DFT results

Task: estimate the PBEsol result for the band of the Si-H stretch of SiH bonded to three Si (one mode per cell) at the reacting site after the step SiH2Cl2(g) → SiHCl2* + H* (at two bonded surface atoms (bare Ge and bare Ge)) on otherwise hydrogen-covered silicon (110) face (in-plane cell area of 1.3 nm²) (remark: not checked against measurements; the product may have lower forms).
Answer: infrared intensity (per cell, field normal to the surface) 7.4 km/mol

Task: estimate the PBEsol result for the band of the rock of CH3 bonded to N (the 4th highest in wavenumber of 5 such; 4 modes per cell) at the reacting site after the step O-H* + SiMe2(NMe2)2 → O-SiMe(NMe2)2* + CH4 on hydroxylated α-cristobalite SiO₂(101) (single silanols, 4.9 OH/nm²) (in-plane cell area of 1.6 nm²) (remark: not checked against measurements; the product may have lower forms).
Answer: infrared intensity (per cell, field normal to the surface) 7.5 km/mol

Q: What does PBEsol give for the band of the bend of NH bonded to three Al (the higher in wavenumber of 2 such; 2 modes per cell) at the reacting site before the step N-H* + HfCl4 → N-HfCl3* + HCl on NH₂/H-terminated AlN(101̄0) (one NH₂ on each surface Al, one H on each surface N) (in-plane cell area of 0.9 nm²) (remark: not checked against measurements; rough, from few k-points)?
A: The infrared intensity (per cell, summed over both in-plane directions) is 260 km/mol.

Q: What does r2SCAN+rVV10 give for the band of the bend of NH bonded to two Si (mixed with the wag of NH2 bonded to Si; the lower in wavenumber of 2 such; 9 modes per cell) on β-Si₃N₄(0001) with 6.0 NH₂/nm² and 6.0 NH/nm² (in-plane cell area of 1.5 nm²) (remark: not checked against measurements)?
A: The infrared intensity (per cell, field normal to the surface) is 0.7 km/mol.